When a neutral O vacancy defect (VO) (next to 2 Ir and 1 Mo) in MoIr3O8 in R-3, No. 148 (relative to the pure elements, supercell of 24 atoms) is calculated with DFT-r2SCAN, the ΔE_f is 4.13 eV. We ran TASK on Fe3Co5 in P3m1, No. 156 and found that its density of states N(E) averaged over approximately E_F ± 0.4 eV is 0.882 states/eV per atom, its spin polarization near E_F is -74.02 % and its highest spin magnetic moment among all atomic sites is 2.886 μB. We ran MACE-MPA-0 (machine-learned potential) on a W atom occupying a Ni lattice site (WNi) in Co3Ni in P63/mmc, No. 194 (substituted fraction x = 1/6) and found that its substitution energy is 0.59 eV. We ran WC on a Lu atom occupying a Ba lattice site (LuBa) in Ba2RuN2 in I4/mmm, No. 139 (substituted fraction x = 1/10) and found that its theoretical electronic gap between occupied and empty levels is 0.000 eV. We ran PET-OMat-S (machine-learned potential) on a neutral Br vacancy defect (VBr) (11-fold site) in BaBr2 (barium dibromide) in P31m, No. 157 (27-atom host supercell, Br-rich regime) and found that its ΔE_f is 3.47 eV. When Cs2As3 in Fmmm, No. 69 is calculated with PBEsol+D3(BJ), the formation enthalpy is -0.53 eV per atom. When CaHgO2 in P63/mmc, No. 194 is calculated with DFT-r2SCAN, the electron band mass is 0.59 m₀. We ran DFT (LDA) on the (100) surface plane of YCo4Sn2Ge4 in I-42m, No. 121 (slab thickness = 9.8 Å) and found that its density of states N(E) averaged over approximately E_F ± 0.2 eV is 0.662 states/eV per atom.